DFT results

At the LAK on r2SCAN geometries level, an O atom (neighbours Ga at 1.81 Å (which has 4 O), Ga at 1.81 Å (4 O), In at 2.46 Å (5 O); 2.62 Å from the defect) at interstitial H (charge -1; as H on metal; nearest metals In at 1.9 Å, In at 2.0 Å, Ga at 3.2 Å, Ga at 3.3 Å and Ga at 3.4 Å) in amorphous-phase InGaZnO₄ (remark: such values missed their lab check; a learned potential made the glass; usually not the lowest form at this charge; includes a lasting rearrangement of the glass) shows a ¹⁷O quadrupole coupling C_Q (eQV_zz/h) of 4.70 MHz and an asymmetry parameter of the nuclear quadrupole interaction of 0.10.